DFT results

- α-AlF3(01-12) carrying one AlF3 adspecies, reaction Al(CH3COO)3* → Al(CH3COO)3(g) at the added Al atom (originally bonded to 5 F), 1.92 nm² surface cell: rev-vdW-DF2//r2SCAN+rVV10 (remark: not checked against measurements; a state is an ion pair, not a neutral adsorbed molecule; a state may be metastable) desorption energy of the etch product 3.74 eV
- GaAs, defect pair of a Se-for-As substitution and an interstitial H atom, μ_tot(q = +2) = 0 μB, μ_tot(q = +1) = 1 μB, q = +1 in a metastable atomic configuration: HISS (remark: one charge is never the lowest (negative U); the pair isn't bound at some charges; this method missed its lab check) transition level above valence band (+2/+1) 1.15 eV, transition level below conduction band (+2/+1) 0.57 eV
- Ru2Al3 (I4/mmm), Br migration by the interstitial mechanism, at the highest saddle for diffusion within the (001) plane, Br next to 5 Al and 1 Ru, host Ru displaced off the lattice sites: DFT-r2SCAN (remark: rough, from a coarse k-mesh) relaxation volume 31.2 Å³
- Ni2Al3 (P-3m1), free-standing 1.2 nm thick (11-20) film, 6 atomic layers: RPBE on rescaled r2SCAN geometries density of states at the Fermi level 0.393 states/(eV atom)
- CH3CH2I* → C2H5* + I* on Ru(0001) precovered with 11.8 F/nm², surface cell area 1.02 nm²: optB88-vdW//rev-vdW-DF2 (remark: the same calculation in rev-vdW-DF2 missed its lab check on clean surfaces' barriers; the barrier may be far too high, as the path may not begin at the reactant's lowest pose; only an estimate, as no saddle converged) activation barrier from the adsorbed reactant 2.02 eV, energy of the transition state relative to the gas-phase reactant 0.56 eV, energy of the transition state less that on the clean surface, both relative to the gas 1.85 eV
- an O vacancy with added 2 F near the interface of orthorhombic Hf0.5Zr0.5O2(100) on amorphous Al2O3, 0.7 Å into the amorphous Al2O3 from interface 1: DFT-r2SCAN (remark: one site in one model; a lower structure may be missing; not checked against measurements) passivation reaction energy (negative if exothermic) exchanging atoms with F2 molecules (Fermi level at mid-gap of orthorhombic Hf0.5Zr0.5O2) -7.94 eV, passivation reaction energy (negative if exothermic) from 2 HF, releasing H2 (Fermi level at mid-gap of orthorhombic Hf0.5Zr0.5O2) -2.30 eV
- decomposition of surface-bound Pt(CH3)2(CO)2 to surface-bound Pt(CH2)(CH3)(CO)2 and hydrogen adatom on Pt(111): RPBE//rev-vdW-DF2 (remark: this method puts whole depositions too far uphill; a bond is so stretched that an adsorbate may be little more than its pieces; a ligand is bound by another atom than usual) reaction energy (each species adsorbed separately) -0.05 eV
- vertical heterostructure of MoSe2, WSe2 and MoSe2 monolayers stacked AbA BaB AbA from the bottom up, site order bottom to top, uppercase = anion, coherently strained layers: rev-vdW-DF2 (remark: not checked against measurements; sensitive to the choice of valence shells) interlayer binding energy (per interface) 22.95 meV/Å²